Simulation summary

Compound, System, Functional, Remark, Result
bare (110) face of tungsten, "reaction Mo(cht)(CO)3 → Mo(cht)(CO)2* + CO* (Mo(cht)(CO)3 = tricarbonyl(cycloheptatriene)molybdenum) at a full inhibitor layer of 3-hexyne (bound by hexyne → C6H9* + ½ H2; 3.4 per nm²), less one molecule per cell,, 10 Pa gas pressure, 1.48 nm² cell", transition-state theory on rev-vdW-DF2//r²SCAN+rVV10, "not checked against measurements; a spectator ligand has slipped on or left its metal; from a constrained structure, not a true saddle; the rate leaves out the wait in a deeper state, so may be far too fast; the top may be a constrained point on the way into the layer; with estimated vibrations", log10(k_−1/s⁻¹) for the reverse step at 250 °C -8.1
bare Ru(0001), "reaction C4H11OSi* + H2 → SiMe3(OMe) + H* at a full inhibitor layer of methoxytrimethylsilane (bound by SiMe3(OMe) → SiC4H11O* + ½ H2; 2.5 per nm²), 1.57 nm² cell, gas at 10 Pa", transition-state theory on optB88-vdW//r²SCAN+rVV10, r2SCAN+rVV10 missed its lab check on layers' densities and losses; a barrierless path may exist; a higher saddle may lie on the way; some of the layer's molecules broke further as it was packed, log10(k_−1/s⁻¹) for the reverse step at 250 °C 4.4; lg of the reactive collision probability at the surface at 250 °C -4.4
pristine TiN(100), "reaction MoCl5 → MoCl4* + Cl* at a full inhibitor layer of CF3C2H4SH (bound by CF3C2H4SH → C3H4SF3* + ½ H2; 5.6 per nm²), less one molecule per cell,, 10 Pa gas pressure, 1.78 nm² cell", transition-state theory on r²SCAN+rVV10, "not checked against measurements; a product has no bond to the surface, and might desorb; with estimated vibrations", log10(k_−1/s⁻¹) for the reverse step at 400 °C 0.3
bare (111) face of copper, "reaction Hf(OiPr)4 → C12H27HfO4* + H* (by C-H scission; Hf(OiPr)4 = tetraisopropoxohafnium) at a full inhibitor layer of butanethiol (bound by BuSH → C4H9S* + ½ H2; 6.1 per nm²), less one molecule per cell,, 10 Pa gas pressure, 1.48 nm² cell", transition-state theory on r²SCAN+rVV10, "not checked against measurements; a surface atom is drawn up, over an unknown barrier; an unconfirmed saddle; with estimated vibrations", log10(k_−1/s⁻¹) for the reverse step at 250 °C 8.5
"hydroxylated m-HfO2(-111) (2.3 terminal OH/nm², 2.3 bridging OH/nm²)", "reaction O-H* + RuO4 → O-RuO3(OH)*, 10 Pa gas pressure, 1.31 nm² cell", transition-state theory on HSE06-D3(BJ)//r²SCAN+rVV10, r2SCAN+rVV10 missed its lab check on sticking probabilities; a lower path may exist; other bonds change too; the reference surface relaxed to a lower form; the surface rearranged as it relaxed, log10(k_−1/s⁻¹) for the reverse step at 250 °C 6.6